Calculated properties

optB88-vdW predicts that CaPt2In (P63/mmc) has a density of states within about 0.4 eV of the Fermi level of 0.410 states/eV per atom.

v2-sregTM gives Zr5Si3N (P63/mcm) a density of states within about 0.4 eV of the Fermi level of 0.439 states/eV per atom.

PBEsol predicts that a substitutional In impurity at the Pd site (In_Pd) (next to 8 Pd and 4 Sc) in Pd6ScLa (P4/mmm) (1 out of 24) has a density of states within about 0.4 eV of the Fermi level of 0.243 states/eV per atom.

vdW-DF3-opt2 predicts that a neutral Pd vacancy in Mg4IrPdGe2 (P-6m2) (32-atom cell) has a density of states within about 0.4 eV of the Fermi level of 0.238 states/eV per atom.

LDA predicts that Co2CaSiGe (I4mm) has a density of states within about 0.4 eV of the Fermi level of 0.548 states/eV per atom.

PBEsol predicts that a neutral Pd monovacancy (V_Pd) (site 2 of 5) in Pd14MnMg (P4/mmm) (32-atom host supercell) has a density of states within about 0.4 eV of the Fermi level of 1.185 states/eV per atom, a spin polarisation near the Fermi level of 2.65 %, a net spin moment of the cell of 10.75 μB and a largest spin moment on one atom of 3.917 μB.

r2SCAN predicts that a substitutional Li impurity at the Zn site (Li_Zn) in In2ZnSr2 (C2/m) (1 out of 6) has a density of states within about 0.4 eV of the Fermi level of 0.642 states/eV per atom.

MS-PBEl predicts that a neutral Zr-on-Pd antisite defect (Zr_Pd) in In5PdZr (P4/mmm) (28-atom host supercell) has a density of states within about 0.4 eV of the Fermi level of 0.477 states/eV per atom.

r2SCAN+SOC predicts that a substitutional Sn impurity at the In site (Sn_In) in InCu2Ba (R-3m) (1 out of 8) has a density of states within about 0.4 eV of the Fermi level of 0.481 states/eV per atom.

PBEsol predicts that FePt9Ga2 (P4/mmm) (remark: not the ground state) has a density of states within about 0.4 eV of the Fermi level of 0.703 states/eV per atom, a spin polarisation near the Fermi level of -1.31 % and a largest spin moment on one atom of 3.369 μB.

HSE06 gives Zn3AuBa2 (Fmmm) (remark: doubtful: it relaxed to a cell whose proportions differ from the given one's by over 8%) a density of states within about 0.4 eV of the Fermi level of 0.600 states/eV per atom.

SCAN predicts that Ge4Si5C3 (P3m1) has a density of states within about 0.4 eV of the Fermi level of 0.147 states/eV per atom.

HSE06 gives a neutral Sr monovacancy (V_Sr) in SnGaAg2Sr (Imm2) (25-atom host supercell) a density of states within about 0.4 eV of the Fermi level of 0.327 states/eV per atom.

PBEsol predicts that a neutral Mo monovacancy (V_Mo) in ZnMoZrHf (F-43m) (32-atom host supercell) has a density of states within about 0.4 eV of the Fermi level of 0.810 states/eV per atom.

HSE06 gives a substitutional P impurity at the C site (P_C) (site 2 of 2) in Mo2C (P-31m) (1 out of 9) a density of states within about 0.4 eV of the Fermi level of 0.511 states/eV per atom.

r2SCAN+SOC predicts that GaLa (Cmcm) has a density of states within about 0.4 eV of the Fermi level of 0.552 states/eV per atom.